SevenNet-0 (machine-learned potential) run on monoclinic AuO₂Pt (space group P2/m), -3% [001] uniaxial strain, lateral dimensions fixed finished: E_strained − E_unstrained = 5.849 meV atom⁻¹, tension-positive uniaxial stress = -4.246 GPa
MACE-MPA-0 (machine-learned potential) run on tetragonal CdGeSe₄Zn (space group I4̄), (001) biaxial strain, ε = -3% finished: E_strained − E_unstrained = 9.141 meV atom⁻¹, half-trace of the in-plane stress tensor (compression negative) = -1.881 GPa
DFT (PBEsol) run on HfSe₈Ti₂Zr, isolated sheet, uniaxial ΔL/L_0 = +1% along the in-plane direction orthogonal to a shortest lattice vector finished: E_strained − E_unstrained = 0.631 meV atom⁻¹, uniaxial stress as force per unit width (positive for tension) = 0.694 N/m
PET-OMat-S (machine-learned potential) run on alpha-Pt₂Si, uniaxial strain ∥ [110]: -2% finished: E_strained − E_unstrained = 5.937 meV atom⁻¹, tension-positive uniaxial stress = -6.490 GPa
r²SCAN+rVV10 run on monoclinic BiGeSbTe₄ (space group Cm), -3.6% (100) biaxial strain, out-of-plane dimension fixed finished: E_strained − E_unstrained = 26.52 meV atom⁻¹, half-trace of the in-plane stress tensor (compression negative) = -3.800 GPa
SevenNet-0 (machine-learned potential) run on triclinic F₆InPd (space group P1̄), +2.4% [100] uniaxial strain, lateral dimensions fixed finished: E_strained − E_unstrained = 0.811 meV atom⁻¹, tension-positive uniaxial stress = 0.732 GPa
SevenNet-0+D3(BJ) (machine-learned potential) run on cubic BaBiNaO₆Ti (space group F4̄3m), (001) biaxial strain, ε = -0.5% finished: E_strained − E_unstrained = 0.641 meV atom⁻¹, half-trace of the in-plane stress tensor (compression negative) = -1.533 GPa
DFT (r2SCAN) run on monoclinic F₄HNa₅ (space group C2/m), +1% (010) biaxial strain, out-of-plane dimension fixed finished: E_strained − E_unstrained = 0.638 meV atom⁻¹, half-trace of the in-plane stress tensor (compression negative) = 1.105 GPa
rVV10 run on triclinic C₈H₁₆N₂O₈S₂ (space group P1̄), uniaxial strain ∥ [001]: -0.5% finished: E_strained − E_unstrained = 0.011 meV atom⁻¹, tension-positive uniaxial stress = -0.040 GPa
DFT (PBEsol) run on La4NiO8 (space group Cmmm), +1% uniaxial strain along [001], other dimensions held finished: E_strained − E_unstrained = 0.723 meV atom⁻¹, tension-positive uniaxial stress = 1.946 GPa
DFT (r2SCAN) run on tetragonal Hf₄MoNb₄ (space group I4/mmm), +2.4% [100] uniaxial strain, lateral dimensions fixed (remark: doubtful) finished: E_strained − E_unstrained = 6.448 meV atom⁻¹
PET-MAD-S 1.6 (machine-learned potential) run on monoclinic NiRu₃W₂ (space group Cm), +2.4% (100) biaxial strain, out-of-plane dimension fixed finished: E_strained − E_unstrained = 27.30 meV atom⁻¹, half-trace of the in-plane stress tensor (compression negative) = 12.63 GPa
vdW-DF run on In2Ti2O7 (space group C2/m), -2% biaxial strain in the (001) plane finished: E_strained − E_unstrained = 6.451 meV atom⁻¹, half-trace of the in-plane stress tensor (compression negative) = -3.628 GPa
SevenNet-l3i5 (machine-learned potential) run on orthorhombic Cu₂O₃Sr (space group Cmmm), [001], [010] shear strain component = +3.6% finished: E_strained − E_unstrained = 0.976 meV atom⁻¹, shear stress σ_s = 0.635 GPa
hybrid DFT (HSE06) run on Cu3CS4 (space group I-42m), +0.5% uniaxial strain along [001] finished: E_strained − E_unstrained = 0.108 meV atom⁻¹, tension-positive uniaxial stress = 0.336 GPa
PET-OMat-S (machine-learned potential) run on tetragonal Co₄MoNb₅ (space group P4/mmm), (001) biaxial strain, ε = -1% (remark: doubtful: it relaxed to a cell whose proportions differ from the given one's by over 8%) finished: E_strained − E_unstrained = 1.989 meV atom⁻¹, half-trace of the in-plane stress tensor (compression negative) = -2.104 GPa
PET-OMat-S (machine-learned potential) run on Co3PtNi2 (space group I41/amd), +2.4% biaxial strain in the (001) plane, other dimensions held finished: E_strained − E_unstrained = 15.86 meV atom⁻¹, half-trace of the in-plane stress tensor (compression negative) = 8.791 GPa
CHGNet 0.3.0 (machine-learned potential) run on orthorhombic Cu₂MgSe₄Si (space group Pmn2₁), uniaxial strain ∥ [010]: +0.5% finished: E_strained − E_unstrained = 0.031 meV atom⁻¹, tension-positive uniaxial stress = 0.101 GPa
MACE-MPA-0 (machine-learned potential) run on Mn3B4 (space group Immm), -2.4% biaxial strain in the (100) plane, other dimensions held finished: E_strained − E_unstrained = 20.73 meV atom⁻¹, half-trace of the in-plane stress tensor (compression negative) = -19.13 GPa
N12 run on rhombohedral AgBaGaMg (space group R3m), +3.6% [0001] uniaxial strain, lateral dimensions fixed (remark: doubtful) finished: E_strained − E_unstrained = 4.946 meV atom⁻¹
DFT (PBEsol) run on orthorhombic MoO₁₂W₃ (space group Pmmm), (010) biaxial strain, ε = +1.6% finished: E_strained − E_unstrained = 9.001 meV atom⁻¹, half-trace of the in-plane stress tensor (compression negative) = 6.644 GPa
MACE-MPA-0+D3(BJ) (machine-learned potential) run on trigonal PtS₃Se₃Sn₂ (space group P3m1), +1.6% (0001) biaxial strain, out-of-plane dimension fixed finished: E_strained − E_unstrained = 6.025 meV atom⁻¹, half-trace of the in-plane stress tensor (compression negative) = 2.555 GPa
PET-OMat-S (machine-learned potential) run on monoclinic C₃Si₇ (space group Cm), (001) biaxial strain, ε = +1.6% finished: E_strained − E_unstrained = 5.356 meV atom⁻¹, half-trace of the in-plane stress tensor (compression negative) = 3.916 GPa
MACE-MPA-0 (machine-learned potential) run on tetragonal CoFe₄Ni₃ (space group P4mm), (100) biaxial strain, ε = +3% finished: E_strained − E_unstrained = 23.30 meV atom⁻¹, half-trace of the in-plane stress tensor (compression negative) = 10.45 GPa
vdW-DF2 run on orthorhombic CdHgSeTe (space group Pmm2), +3% (010) biaxial strain, out-of-plane dimension fixed finished: E_strained − E_unstrained = 14.80 meV atom⁻¹, half-trace of the in-plane stress tensor (compression negative) = 2.004 GPa
PET-MAD-S 1.6 (machine-learned potential) run on orthorhombic Hg₂S₄TeZn₃ (space group Imm2), (001) biaxial strain, ε = -1.6% finished: E_strained − E_unstrained = 2.289 meV atom⁻¹, half-trace of the in-plane stress tensor (compression negative) = -0.991 GPa
MACE-MPA-0+D3(BJ) (machine-learned potential) run on stannite Cu₂GeHgS₄ (space group I4̄2m), (110) biaxial strain, ε = -3% finished: E_strained − E_unstrained = 12.22 meV atom⁻¹, half-trace of the in-plane stress tensor (compression negative) = -3.326 GPa
PET-OMat-S (machine-learned potential) run on HfTiTa2Si8 (space group P2), +4.5% shear strain between [001] and [010] finished: E_strained − E_unstrained = 8.615 meV atom⁻¹, shear stress σ_s = 4.114 GPa
PET-OMat-S (machine-learned potential) run on trigonal Ba₃FeO₉Sn₂ (space group P3̄m1), uniaxial strain ∥ [112̄0]: -0.8% finished: E_strained − E_unstrained = 0.542 meV atom⁻¹, tension-positive uniaxial stress = -1.504 GPa
SOGGA run on Ta5Nb3 (space group P4/mmm), +1.5% biaxial strain in the (001) plane, other dimensions held (remark: doubtful) finished: E_strained − E_unstrained = 9.787 meV atom⁻¹
PET-OMAD-S (machine-learned potential) run on orthorhombic B₂Ga₂Ru₃ (space group Cmmm), uniaxial strain ∥ [001]: +2.4% finished: E_strained − E_unstrained = 4.332 meV atom⁻¹, tension-positive uniaxial stress = 4.837 GPa
SevenNet-l3i5+D3(BJ) (machine-learned potential) run on ScO2 (space group C2/m), +2.4% biaxial strain in the (001) plane finished: E_strained − E_unstrained = 9.740 meV atom⁻¹, half-trace of the in-plane stress tensor (compression negative) = 5.860 GPa